Simulation summary

| formula | symmetry | system | theory | remark | surface formation energy [J/m²] |
|---|---|---|---|---|---|
| AgAs₂PdSr | No. 129 | (100)-oriented surface, 8.8 Å film | r²SCAN+D3(BJ)-ATM | - | 0.99 |
| BiNbO₄ (bismuth niobate) | No. 15 | (010)-oriented surface, 16.8 Å film | DFT (PBEsol) | - | 0.92 |
| Ni₃PdSc₄ | No. 166 | (101̄0)-oriented surface, 5.2 Å film | HSEsol | doubtful: it includes the strain energy of another functional's geometry | 1.57 |
| Pt₃Zn₂ | No. 123 | (110)-oriented surface, 7.9 Å film | r2SCAN meta-GGA | - | 1.83 |
| AlInSe₂ | No. 140 | (100)-oriented surface, 8.1 Å film | SG4 | - | 0.12 |
| Ca₃Ge₄Zn₂ | No. 12 | (010)-oriented surface, 6.3 Å film | optB88-vdW | doubtful: it includes the strain energy of another functional's geometry | 0.92 |
| YPdGa2 | Cmcm | (010) surface, 5.0 Å film | DFT (PBEsol) | - | 1.31 |
| Rh2Pd | P-3m1 | (0001) surface, 6.6 Å film | r2SCAN meta-GGA | - | 2.48 |
| AsIn₂Sb | No. 129 | (100)-oriented surface, 5.7 Å film | HISS | doubtful: it includes the strain energy of another functional's geometry | 0.28 |
| IrTiV₂ | No. 40 | (110)-oriented surface, 7.8 Å film | HSE06 hybrid DFT | doubtful: it includes the strain energy of another functional's geometry | 3.14 |
| AgAu₃Sc₂ | No. 99 | (110)-oriented surface, 5.0 Å film | r²SCAN+SOC | doubtful: it includes the strain energy of another functional's geometry | 1.17 |
| ZrNiGa | P-62m | (10-10) surface, 11.8 Å film | PET-MAD-S 1.6 (machine-learned potential) | - | 2.26 |